Simulation summary

crystal  symmetry  case  functional  remark  result
zinc-blende SiGe  -  -  PW91  -  average volume per atom 22.5 Å^3/atom
CdSnO<sub>2</sub>  P2<sub>1</sub>/m  -  PBE+D3(BJ)  -  E<sub>f</sub> -1.14 eV atom⁻¹
GeSi2N4  Pm  -  PBE  -  directionally averaged hole effective mass (harmonic mean) 1.240 m_e
RbMg<sub>2</sub>AsSe  I-4m2  -1.5% biaxial strain in the (001) plane  PBEsol  -  strain energy per atom 3.295 meV/atom; average in-plane stress (tensile positive) -1.117 GPa
Os<sub>2</sub>P<sub>2</sub>NF  Pc  -  LDA  -  average volume per atom 12.6 Å^3/atom
LiCoOSe  R3m  at 6 GPa  PET-OMat-S (machine-learned potential)  -  min. optical phonon freq. at Γ (imag. as negative) 172.8 cm^-1
FePtNi  P3m1  -0.8% biaxial strain in the (11-20) plane  PBEsol  -  magnetic moment 1.24 μ_B/atom
ScNbO<sub>4</sub>  Cmmm  +1.5% uniaxial strain along [100], other dimensions held  MACE-MPA-0 (machine-learned potential)  without LO-TO splitting  highest Γ-point phonon frequency 721 cm^-1